Calculated properties

Crystal, Space group, Theory, Remark, Result, measured
Cu₉Nb₁₀F₆₀, "I4/m, no. 87", r2SCAN+U, the magnetic order is undecided, net magnetic moment 0.01 μB per atom, -
LaYFe₂Rh₂GeSi₃, "P4mm, no. 99", PBEsol with the coupling to phonons, -, Sommerfeld coefficient γ 13.74 mJ/(mol K²), -
Mn2FeIr, P4/mmm, DFT (r2SCAN), -, formation energy -0.25 eV per atom, -
FeCo4Al3, P4/mmm, DFT (r2SCAN), -, formation energy -0.45 eV per atom, -
Fe₃RuAl₈, "P4₂/mnm, no. 136", DFT (PBEsol), -, shear modulus 119 GPa; Young's modulus 287 GPa, -
BaSn₂Sb₂, "R3̄m, no. 166", r2SCAN+rVV10, -, shear modulus 27 GPa; Young's modulus 65 GPa, -
LaAu3Zn5, Cmcm, DFT (r2SCAN), -, net magnetic moment 0.00 μB per atom, -
MnSi, P4/mmm, DFT (r2SCAN), -, density 6.20 g/cm³; cohesive energy 4.11 eV/atom; states at Fermi level 0.511 per eV per atom, MnSi (P213): density 5.9 g/cm³ (given as specific gravity)
Cs₃AgO, "Pm3̄m, no. 221", DFT (r2SCAN), -, shear modulus 8 GPa; Young's modulus 20 GPa, -
NaScGeS₄, "Pnma, no. 62", r2SCAN+rVV10, -, volume 22.9 Å³ per atom, -
(001) Ta₂TcC₂ surface, "P4/nmm, no. 129", DFT (r2SCAN), -, work function 2.83 eV, -
Cr4InGaC2, P-6m2, DFT (r2SCAN), -, net magnetic moment 0.05 μB per atom, -
Ni₇B, "P4/mbm, no. 127", DFT (r2SCAN), -, volume 9.8 Å³ per atom, -
HfNi2N, P2/c, DFT (r2SCAN), -, volume 11.3 Å³ per atom, -
FeZnGa, "P3̄m1, no. 164", DFT (r2SCAN), -, volume 13.4 Å³ per atom, -
Cr₅S₈, "C2/m, no. 12", r2SCAN+rVV10, the magnetic order is undecided, net magnetic moment 0.62 μB per atom, -
La₄CoFeTi₂Ge₂N₆, "P4̄m2, no. 115", DFT (PBEsol), -, density 6.80 g/cm³; energy above competing phases -34 meV/atom; states at Fermi level 0.22 per eV per atom, -
NdYSc₂O₆, "P4₂mc, no. 105", DFT (r2SCAN), -, formation energy -3.79 eV per atom, -
(101̄) NaLiLu₂(NO₃)₈ surface, "P1, no. 1", DFT (r2SCAN), -, surface energy 0.25 J/m², -
BaY₂Mg₂C₃, "P1̄, no. 2", DFT (r2SCAN), -, volume 23.1 Å³ per atom, -
Al3Si, Pmma, DFT (r2SCAN), -, volume 17.1 Å³ per atom, -
SrAlO₂F, "Pna2₁, no. 33", DFT (r2SCAN), -, volume 13.7 Å³ per atom, -
CaPtH₆, "R3̄m, no. 166", DFT (r2SCAN), -, mass that the first step gives off as H2 0.84 %, -
Ti4MoNi3, Cmmm, DFT (r2SCAN), -, theoretical band gap 0.00 eV, -